Formula & Symmetry & Case & Functional & Remark & Density of electronic states g(E) within roughly 0.2 eV on either side of the Fermi level [states/eV per atom] \\
\hline
Au5 Sr1 Zn1 & I-4m2, No. 119 & (1 0 0) face, 10.7 Å thick layer & DFT (PBEsol) & doubtful & 0.321 \\